DFT results

HSE06 gives an interstitial Ru atom (Ru(i)) in ferroelectric orthorhombic HfO2 (Δμi = 0 for all elements, relative to the elemental phases) (remark: a lower state may be missing; a hybrid suits this metal reservoir poorly; not checked against measurements) a formation energy for EF in the middle of the band gap of 4.64 eV, a favored charge state for the Fermi level at the gap center of 2 e, a defect formation energy at the valence band maximum (q = +4) of -3.98 eV, a defect formation energy at the valence band maximum (q = +3) of -3.18 eV, a defect formation energy at the valence band maximum (q = +2) of -1.43 eV and a defect formation energy at the valence band maximum (q = +1) of 2.22 eV.

ωB97M-V/C-PCM//B3LYP-D4 predicts that the aqueous cleavage of the Si-O bond of Si(OH)2-O in the ring Si(OH)2O(SiH2O)2 (a cluster model of strained SiO2) by water (helped by H3PO4) (3 further explicit waters, etchant at 1 mol/L, associative path) (remark: this method missed its lab check; in ωB97M-V/SMD it lies below a neighboring minimum, so is no barrier from that side) has a G(TS2) − G(separated reactants) for H transfer at 25 °C of 70.4 kJ mol⁻¹.

PBE0-D3(BJ) gives the gas-phase reaction AlMe3 + NH3 → AlMe2(NH2) + CH4 (remark: not checked against measurements) a ΔH(298 K) of reaction of -97.2 kJ mol⁻¹ and a molar reaction entropy Δ_rS_m at 298 K and 1 bar of -18 J/(mol K).

LDA on r²SCAN+rVV10 geometries gives a short-circuited Al(001)/KNbO3(001)/Al(001) capacitor with a tetragonal P4mm film (16 cation planes thick, ending in NbO2 below and KO above, fcc Al strained to fit the film, abrupt single-domain model, at the bottom electrode) (remark: the same calculation in r2SCAN+rVV10 missed its lab check; an electrode reconstructed; sensitive to the k-mesh; carriers spilled into the film in r2SCAN+rVV10, so barriers and fields reflect a pinned band edge, not the interface; includes any change in the interface's bonding) a change in electron Schottky barrier height on polarization reversal (P away from minus toward the electrode) of -0.01 eV.